DFT results

Compound & Space group & Theory & Result \\
\hline
C5H11Cl2O3V & P-1 & r2SCAN+rVV10 & per-atom electron population of the occupied O(2p) states 4.4; barycentre of the filled part of the O 2p band referenced to the valence band edge E_v -3.07 eV; per-atom electron population of the occupied Cl(3p) states 5.4; barycentre of the filled part of the Cl 3p band referenced to the valence band edge E_v -1.76 eV \\
Au4Pd3Ti & No. 71 & r2SCAN & per-atom electron population of the occupied Ti(3d) states 2.7; Ti 3d-band center vs. E_F (occupied states) -2.70 eV; per-atom electron population of the occupied Pd(4d) states 9.3; Pd 4d-band center vs. E_F (occupied states) -2.98 eV; per-atom electron population of the occupied Au(5d) states 9.7; Au 5d-band center vs. E_F (occupied states) -4.42 eV \\
Sn2Pd4Ba3 & No. 12 & r2SCAN & per-atom electron population of the occupied Sn(5p) states 3.2; Sn 5p-band center vs. E_F (occupied states) -2.31 eV \\
CuCaBa3Si6O17 & No. 40 & r2SCAN+U & per-atom electron population of the occupied Ba(5p) states 5.9; barycentre of the filled part of the Ba 5p band referenced to the valence band edge E_v -10.66 eV; per-atom electron population of the occupied Cu(3d) states 9.2; barycentre of the filled part of the Cu 3d band referenced to the valence band edge E_v -3.25 eV; per-atom electron population of the occupied Si(3p) states 0.9; barycentre of the filled part of the Si 3p band referenced to the valence band edge E_v -4.96 eV \\
InCu2LaO4 & No. 164 & r2SCAN & per-atom electron population of the occupied La(5d) states 1.2; barycentre of the filled part of the La 5d band referenced to the valence band edge E_v -3.49 eV; per-atom electron population of the occupied La(4f) states 0.3; barycentre of the filled part of the La 4f band referenced to the valence band edge E_v -2.45 eV; per-atom electron population of the occupied Cu(3d) states 9.6; barycentre of the filled part of the Cu 3d band referenced to the valence band edge E_v -0.99 eV \\
Mn5Ba2Ge4 & No. 12 & r2SCAN & per-atom electron population of the occupied Ge(4p) states 3.8; Ge 4p-band center vs. E_F (occupied states) -2.30 eV \\
CaSbO3 & R3 & r2SCAN & per-atom electron population of the occupied Sb(5s) states 1.2; barycentre of the filled part of the Sb 5s band referenced to the valence band edge E_v -7.36 eV; per-atom electron population of the occupied Sb(5p) states 1.2; barycentre of the filled part of the Sb 5p band referenced to the valence band edge E_v -4.96 eV; per-atom electron population of the occupied O(2p) states 5.1; barycentre of the filled part of the O 2p band referenced to the valence band edge E_v -3.30 eV \\
InK3O3 & No. 2 & r2SCAN & per-atom electron population of the occupied O(2p) states 5.1; barycentre of the filled part of the O 2p band referenced to the valence band edge E_v -0.73 eV \\
BaO3 & No. 41 & r2SCAN & per-atom electron population of the occupied Ba(5p) states 5.9; barycentre of the filled part of the Ba 5p band referenced to the valence band edge E_v -11.54 eV; per-atom electron population of the occupied O(2p) states 4.4; barycentre of the filled part of the O 2p band referenced to the valence band edge E_v -3.85 eV \\
BaAu2Ge2 & I4/mmm & r2SCAN & per-atom electron population of the occupied Ge(4p) states 3.2; Ge 4p-band center vs. E_F (occupied states) -3.06 eV \\
Pu3HgCs2O12 & No. 2 & r2SCAN+U & per-atom electron population of the occupied Pu(5f) states 4.8; barycentre of the filled part of the Pu 5f band referenced to the valence band edge E_v -1.99 eV; per-atom electron population of the occupied O(2p) states 4.5; barycentre of the filled part of the O 2p band referenced to the valence band edge E_v -2.40 eV \\
Au3RuSc4 & No. 123 & r2SCAN & per-atom electron population of the occupied Sc(3d) states 1.8; Sc 3d-band center vs. E_F (occupied states) -2.37 eV; per-atom electron population of the occupied Ru(4d) states 7.5; Ru 4d-band center vs. E_F (occupied states) -2.09 eV; per-atom electron population of the occupied Au(5d) states 9.6; Au 5d-band center vs. E_F (occupied states) -5.29 eV \\
C6H12Cl2CuN4O4 & P21/c & r2SCAN+rVV10 & per-atom electron population of the occupied N(2p) states 4.1; barycentre of the filled part of the N 2p band referenced to the valence band edge E_v -6.14 eV; per-atom electron population of the occupied H(1s) states 0.5; barycentre of the filled part of the H 1s band referenced to the valence band edge E_v -7.28 eV; per-atom electron population of the occupied Cl(3p) states 5.7; barycentre of the filled part of the Cl 3p band referenced to the valence band edge E_v -1.33 eV \\
MoCs3F8 & No. 121 & r2SCAN+U & per-atom electron population of the occupied Cs(5p) states 6.0; barycentre of the filled part of the Cs 5p band referenced to the valence band edge E_v -6.61 eV; per-atom electron population of the occupied Mo(4d) states 3.1; barycentre of the filled part of the Mo 4d band referenced to the valence band edge E_v -4.68 eV; per-atom electron population of the occupied F(2p) states 5.6; barycentre of the filled part of the F 2p band referenced to the valence band edge E_v -3.30 eV \\
Ca(NH2SO3)2·4H2O & No. 15 & r2SCAN+rVV10 & per-atom electron population of the occupied O(2p) states 5.0; barycentre of the filled part of the O 2p band referenced to the valence band edge E_v -3.53 eV \\
RaSn2O4H2 & No. 11 & r2SCAN+rVV10 & per-atom electron population of the occupied H(1s) states 0.3; barycentre of the filled part of the H 1s band referenced to the valence band edge E_v -6.89 eV \\
RhY2Ge2 & No. 127 & r2SCAN & per-atom electron population of the occupied Y(4d) states 2.1; Y 4d-band center vs. E_F (occupied states) -2.35 eV; per-atom electron population of the occupied Rh(4d) states 8.3; Rh 4d-band center vs. E_F (occupied states) -2.35 eV; per-atom electron population of the occupied Ge(4s) states 1.3; Ge 4s-band center vs. E_F (occupied states) -8.96 eV \\
Bi2AuPu & No. 129 & r2SCAN+rVV10 & per-atom electron population of the occupied Pu(6d) states 2.4; per-atom electron population of the occupied Pu(5f) states 5.5; Pu 5f-band center vs. E_F (occupied states) -0.92 eV; per-atom electron population of the occupied Au(5d) states 9.6; Au 5d-band center vs. E_F (occupied states) -4.74 eV; per-atom electron population of the occupied Bi(6s) states 1.7 \\
MnMoWNb & No. 216 & r2SCAN & per-atom electron population of the occupied Mn(3d) states 5.9; Mn 3d-band center vs. E_F (occupied states) -2.01 eV \\
Zr2FeRu5B2 & P4/mbm & r2SCAN & per-atom electron population of the occupied B(2p) states 2.5; B 2p-band center vs. E_F (occupied states) -4.04 eV \\
La6Ge3TeSe2 & C2/m & r2SCAN+rVV10 & per-atom electron population of the occupied La(5d) states 2.0; per-atom electron population of the occupied La(4f) states 0.1; La 4f-band center vs. E_F (occupied states) -1.27 eV; per-atom electron population of the occupied Ge(4s) states 1.4; Ge 4s-band center vs. E_F (occupied states) -7.07 eV; per-atom electron population of the occupied Ge(4p) states 3.1 \\
PtY2BaO5 & No. 127 & r2SCAN & per-atom electron population of the occupied O(2p) states 5.0; barycentre of the filled part of the O 2p band referenced to the valence band edge E_v -2.99 eV \\
Ni9Cr2Sb & No. 123 & r2SCAN & per-atom electron population of the occupied Cr(3d) states 5.1; Cr 3d-band center vs. E_F (occupied states) -2.33 eV; per-atom electron population of the occupied Ni(3d) states 8.9; Ni 3d-band center vs. E_F (occupied states) -2.04 eV; per-atom electron population of the occupied Sb(5s) states 1.6; Sb 5s-band center vs. E_F (occupied states) -11.06 eV \\
Sn3RbCl7 & No. 12 & r2SCAN+rVV10 & per-atom electron population of the occupied Rb(4p) states 6.0; barycentre of the filled part of the Rb 4p band referenced to the valence band edge E_v -10.00 eV; per-atom electron population of the occupied Sn(5s) states 2.0; barycentre of the filled part of the Sn 5s band referenced to the valence band edge E_v -4.68 eV; per-atom electron population of the occupied Sn(5p) states 1.3; per-atom electron population of the occupied Cl(3p) states 5.5 \\
Y3AlSi2 & Pnma & r2SCAN & per-atom electron population of the occupied Y(4d) states 2.1; Y 4d-band center vs. E_F (occupied states) -1.84 eV; per-atom electron population of the occupied Al(3p) states 2.2; Al 3p-band center vs. E_F (occupied states) -3.37 eV; per-atom electron population of the occupied Si(3p) states 3.1; Si 3p-band center vs. E_F (occupied states) -2.52 eV \\
BaSbS2F & No. 129 & r2SCAN & per-atom electron population of the occupied S(3p) states 4.8; barycentre of the filled part of the S 3p band referenced to the valence band edge E_v -2.26 eV; per-atom electron population of the occupied F(2p) states 5.8; barycentre of the filled part of the F 2p band referenced to the valence band edge E_v -4.45 eV \\
Zn2Zr6Sc & No. 12 & r2SCAN & per-atom electron population of the occupied Sc(3d) states 2.0; Sc 3d-band center vs. E_F (occupied states) -1.28 eV; per-atom electron population of the occupied Zr(4d) states 3.2; Zr 4d-band center vs. E_F (occupied states) -1.49 eV; per-atom electron population of the occupied Zn(3d) states 9.9; Zn 3d-band center vs. E_F (occupied states) -7.34 eV \\
HfNb3(PO4)6 & R3 & r2SCAN & per-atom electron population of the occupied O(2p) states 4.9; barycentre of the filled part of the O 2p band referenced to the valence band edge E_v -6.25 eV \\
NiTaCsS3 & No. 11 & r2SCAN & per-atom electron population of the occupied Cs(5p) states 6.0; Cs 5p-band center vs. E_F (occupied states) -9.92 eV; per-atom electron population of the occupied Ni(3d) states 8.8; Ni 3d-band center vs. E_F (occupied states) -2.15 eV; per-atom electron population of the occupied Ta(5d) states 3.8; per-atom electron population of the occupied S(3p) states 4.7 \\
CrTa3B8 & No. 191 & r2SCAN & per-atom electron population of the occupied Ta(5d) states 3.9; Ta 5d-band center vs. E_F (occupied states) -5.03 eV; per-atom electron population of the occupied Cr(3d) states 5.0; Cr 3d-band center vs. E_F (occupied states) -2.72 eV; per-atom electron population of the occupied B(2p) states 2.5; B 2p-band center vs. E_F (occupied states) -6.56 eV \\
Cu2Pd8Ge & No. 12 & r2SCAN & per-atom electron population of the occupied Pd(4d) states 9.4; Pd 4d-band center vs. E_F (occupied states) -2.61 eV; per-atom electron population of the occupied Cu(3d) states 9.8; Cu 3d-band center vs. E_F (occupied states) -1.99 eV; per-atom electron population of the occupied Ge(4s) states 1.4; Ge 4s-band center vs. E_F (occupied states) -9.20 eV \\
WGd2O6 & No. 19 & r2SCAN & per-atom electron population of the occupied Gd(5d) states 1.1; barycentre of the filled part of the Gd 5d band referenced to the valence band edge E_v -2.65 eV; per-atom electron population of the occupied Gd(4f) states 7.1; barycentre of the filled part of the Gd 4f band referenced to the valence band edge E_v -2.10 eV; per-atom electron population of the occupied W(5d) states 3.0; barycentre of the filled part of the W 5d band referenced to the valence band edge E_v -4.15 eV \\